* model native CuO_x surface (Cu2O(100), 5.6 bridge-bonded OH per nm²) relative to an amorphous SiO2 surface (4.1 OH per nm²), initial uptake of HfCl4 after the inhibitor (dimethylamino)trimethylsilane (100 Pa; a full layer wherever it stays), precursor gas at 10 Pa: transition-state theory on HSE06-D3(BJ)//r²SCAN+rVV10 (no better than guessing on published processes) (remark: r2SCAN+rVV10 missed its lab check on sticking probabilities; first steps on ideal surfaces, not a film's selectivity; one patch of a glass that a learned potential made; the limits are for a further step that takes 1 s or no time; the slab has a lower form; this approach missed its lab check on selectivity; uptake on SiO2 may be too high; uptake on oxidised Cu is rough) lower-bound log₁₀ uptake-rate ratio, oxidised Cu/SiO2, at 150 °C -7.2, lower-bound log₁₀ uptake-rate ratio, oxidised Cu/SiO2, at 250 °C -5.3, log10 of the oxidized-Cu/SiO2 uptake rate ratio, upper limit, at 150 °C 0.5, log10 of the oxidized-Cu/SiO2 uptake rate ratio, upper limit, at 250 °C 0.3